Si3 Ta4 W1 [I4/mcm, #140]
functional: DFT (r2SCAN)
magnetic moment per atom: 0.00 Bohr magnetons per atom

Al3 O7 Ta1 [P-1, #2]
functional: DFT (r2SCAN)
magnetic moment per atom: 0.00 Bohr magnetons per atom